[DFT-PBEsol] Ge₆SiSn₅ (P1), neutral Sn vacancy (VSn) (next to 1 Ge and 3 Sn), 24-atom cell: electronic density of states near the Fermi level (within about 0.4 eV) = 0.275 states/eV per atom
[DFT-r2SCAN] orthorhombic CuO₂Sr, O-site F (FO) (3-fold site), 1 in 16: electronic density of states near the Fermi level (within about 0.4 eV) = 0.216 states/eV per atom
[HISS] Ca2MgCu4Si3 (C222), Y substituting for Ca, 1 in 6: electronic density of states near the Fermi level (within about 0.4 eV) = 0.320 states/eV per atom
[HISS] Ge₅Sc₁₀Ta (Amm2), middle pair: electronic density of states near the Fermi level (within about 0.4 eV) = 0.480 states/eV per atom
[DFT-r2SCAN] Ni₃RhSb₄Sr₂ (P4̄m2): electronic density of states near the Fermi level (within about 0.4 eV) = 0.596 states/eV per atom
[r²SCAN+SOC] PuPt2Si2 (P4/nmm) (remark: not the ground state): electronic density of states near the Fermi level (within about 0.4 eV) = 0.858 states/eV per atom, maximum site-projected spin moment = 4.836 μB, largest single-atom μ_orb (magnitude) = 1.533 μB
[DFT-HSE06] Sr3ScTa2O9 (P-3m1), Ba substituting for Sr (site 2 of 2), 1 in 6: electronic density of states near the Fermi level (within about 0.4 eV) = 0.175 states/eV per atom
[TM] double perovskite Ba₂DyO₆Sb: electronic density of states near the Fermi level (within about 0.4 eV) = 0.405 states/eV per atom, spin polarization around the Fermi energy = -100 %, maximum site-projected spin moment = 4.759 μB
[DFT-HSE06] Fe₁₁Si₅ (Pm3̄m): electronic density of states near the Fermi level (within about 0.4 eV) = 0.431 states/eV per atom, spin polarization around the Fermi energy = -38.83 %, maximum site-projected spin moment = 2.941 μB
[DFT-r2SCAN] LuAuAl (P31m), Hf substituting for Lu, 1 in 9: electronic density of states near the Fermi level (within about 0.4 eV) = 0.430 states/eV per atom
[DFT-HSE06] hcp Ag, substitutional Nb (NbAg), 4.17% Nb: electronic density of states near the Fermi level (within about 0.4 eV) = 0.304 states/eV per atom
[r²SCAN+SOC] CHfMoN (P31m): electronic density of states near the Fermi level (within about 0.4 eV) = 0.412 states/eV per atom
[HSE12s] Ir₇Ni (Fm3̄m) (remark: doubtful: the run may have ended in a false, metastable or unconverged electronic or spin state): electronic density of states near the Fermi level (within about 0.4 eV) = 0.555 states/eV per atom, spin polarization around the Fermi energy = -19.75 %, maximum site-projected spin moment = 1.508 μB
[HSE12s] Au₃Bi₂Mg₈ (Cmmm): electronic density of states near the Fermi level (within about 0.4 eV) = 0.228 states/eV per atom
[DFT-HSE06] Ag₇Al₅Y (C2): electronic density of states near the Fermi level (within about 0.4 eV) = 0.246 states/eV per atom
[DFT-PBEsol] AlC₃Ta₄ MAX phase, Al-site Au (AuAl), 16.7% Au: electronic density of states near the Fermi level (within about 0.4 eV) = 0.252 states/eV per atom
[r²SCAN-L] Mo₁₄TaW (P4/mmm): electronic density of states near the Fermi level (within about 0.4 eV) = 0.587 states/eV per atom
[HISS] La₂MgY (C2/m), Mg-site Cd (CdMg), 1 in 8: electronic density of states near the Fermi level (within about 0.4 eV) = 1.020 states/eV per atom
[LAK] TaVW4 (P4/mmm), neutral Ta-on-V antisite, 24-atom cell: electronic density of states near the Fermi level (within about 0.4 eV) = 0.476 states/eV per atom
[SOGGA] Cu₂O₄Zn (R3m), Zn-site Au (AuZn) (6-fold site), 1 in 4: electronic density of states near the Fermi level (within about 0.4 eV) = 0.862 states/eV per atom
[DFT-HSE06] PdPtSc₂ (P4/mmm): electronic density of states near the Fermi level (within about 0.4 eV) = 0.477 states/eV per atom
[DFT (LDA)] BiOSc₂ (P4/nmm): electronic density of states near the Fermi level (within about 0.4 eV) = 0.465 states/eV per atom
[DFT-r2SCAN] K3Cu2F7 (I4/mmm), neutral F vacancy (site 3 of 3), 24-atom cell: electronic density of states near the Fermi level (within about 0.4 eV) = 0.163 states/eV per atom, spin polarization around the Fermi energy = -99.07 %, total magnetization of the cell = 3 μB, maximum site-projected spin moment = 0.653 μB
[DFT-r2SCAN] Nb₃Ta₄ (R3̄m), neutral Nb vacancy (VNb) (next to 1 Nb and 7 Ta), 28-atom cell: electronic density of states near the Fermi level (within about 0.4 eV) = 1.208 states/eV per atom
[DFT-r2SCAN] Ti3AuC (Pm-3m), Hf substituting for Ti, 1 in 21: electronic density of states near the Fermi level (within about 0.4 eV) = 0.575 states/eV per atom
[DFT-r2SCAN] GaMg₂Rh (P6₃/mmc): electronic density of states near the Fermi level (within about 0.4 eV) = 0.501 states/eV per atom
[BEEF-vdW] GaRh₄Sc₂Zn (P4/mmm): electronic density of states near the Fermi level (within about 0.4 eV) = 0.335 states/eV per atom
[OFR2] CaGa₆Pt₄ (P6̄m2), Ga-site Hg (HgGa) (5-fold site), 1 in 18: electronic density of states near the Fermi level (within about 0.4 eV) = 0.371 states/eV per atom
[r²SCAN+D3(BJ)-ATM+SOC] Mg₂Pd₃Y (P4/mmm): electronic density of states near the Fermi level (within about 0.4 eV) = 0.410 states/eV per atom
[DFT-PBEsol] Al₂Cu₃Y (P6/mmm): electronic density of states near the Fermi level (within about 0.4 eV) = 0.450 states/eV per atom
[MVS] AlGaInSb₃ (Amm2): electronic density of states near the Fermi level (within about 0.4 eV) = 0.271 states/eV per atom
[DFT-r2SCAN] Al₄CoNi₂Pt (I4/mmm), Al-site Sn (SnAl), 1 in 16: electronic density of states near the Fermi level (within about 0.4 eV) = 0.348 states/eV per atom, spin polarization around the Fermi energy = -9.35 %, total magnetization of the cell = 6.145 μB, maximum site-projected spin moment = 1.327 μB